DFT results

[rev-vdW-DF2] W2Ti2Se3Te5 [P3m1]: density = 7.586 g/cm³, mean distance to the nearest neighbour = 2.656 Å, lattice constant a = 3.528 Å, lattice constant c = 27.18 Å, mean distance from the Ti site to its 6 nearest neighbours = 2.669 Å
[LDA] Zn2Gd [Fd-3m]: computed band gap = 0.00 eV